According to r²SCAN+rVV10, L21 Ru₂SnTi has a volume of 15.1 Å³/atom. According to r²SCAN+rVV10, alpha-dicobalt silicide has a cohesive energy of 5.27 eV per atom.